First-principles data

ordered LiYI₂.₅Br₁.₅ in Cm by rev-vdW-DF2 -> E_mix (ref. LiYI₄ and LiYBr₄, both P2/m) 5.843 meV per atom